{"formula": "CoAg", "sg": "P-6m2", "case": "(11-20) surface plane, 9.3 Å film", "xc": "DFT (LDA)", "remark": "doubtful", "spin polarisation of the electronic states near the Fermi level [%]": -68.34}
{"formula": "ordered Cd₀.₅Mg₀.₅S₀.₅Se₀.₅", "sg": "R3m", "case": "neutral antisite S on the Se sublattice (S_Se), 28-atom cell, from the pure elements", "xc": "MACE-MPA-0+D3(BJ) (machine-learned potential)", "energy of formation [eV]": -0.36}